Simulation summary

Calculations on a Ga atom (bonded to 4 O at 1.81 to 1.93 Å) (the lower in coupling of 2 such) in Ga₂O₃ in the amorphous phase (quenched structure 2, no defects) with LAK on r2SCAN geometries (remark: such values missed their lab check; a learned potential made the glass; the sign means little, as η is near 1) yield a ⁷¹Ga NMR quadrupolar coupling parameter C_Q of -19.8 MHz.

Calculations on a Ga atom (bonded to 4 O; 3.87 Å from the defect) at an O vacancy (charge 0; the missing O was bonded to 2 In and 1 Zn; nearest metals Zn at 1.6 Å, In at 1.9 Å, In at 1.9 Å, Ga at 3.3 Å and Zn at 3.6 Å) in a-InGaZnO₄ model prepared by cooling at 3 K/ps with DFT (r2SCAN) (remark: such values missed their lab check; a learned potential made the glass) yield a ⁷¹Ga NMR quadrupolar coupling parameter C_Q of -10.3 MHz and an electric field gradient asymmetry parameter of 0.36.

With DFT (r2SCAN), we obtain for a Ga atom (neighbours O at 1.84, 1.86, 1.97 and 2.06 Å; H at 1.66 Å; nearest metal In at 3.20 Å; 1.66 Å from the defect) at an O vacancy holding one H (charge -1; as H on metal; the missing O was bonded to 1 In, 2 Ga and 1 Zn; nearest metals Ga at 1.8 Å, In at 2.0 Å, In at 2.2 Å, Zn at 2.5 Å and In at 3.2 Å) in amorphous InGaZnO_x (In/Ga/Zn molar ratio 1/2/1) (remark: such values missed their lab check; a learned potential made the glass; the structure isn't a minimum in HSE06; metals trap two of the electrons, and in HSE06 such forms are almost never as stable as charge +1; the sign means little, as η is near 1) a ⁷¹Ga NMR quadrupolar coupling parameter C_Q of 19.3 MHz and an electric field gradient asymmetry parameter of 0.89.

With LAK on r2SCAN geometries, we obtain for a Ga atom (bonded to 4 O at 1.82 to 1.93 Å) in amorphous In-Ga-Zn oxide (In:Ga:Zn = 1:3:2) (defect-free, quenched sample 4) (remark: such values missed their lab check; a learned potential made the glass) a ⁷¹Ga NMR quadrupolar coupling parameter C_Q of 19.9 MHz.